{"formula": "CoNi2Al2", "sg": "I4/mmm", "case": "(001) surface, 14.4 Å film", "xc": "mBEEF", "work function Φ [eV]": 4.70}